PBEsol predicts that Sn-site Ge (3-fold site) in Sr₃Zn₂Sn₄ in No. 12 (on 1 of 12 sublattice sites) has a substitution energy of 0.2 eV.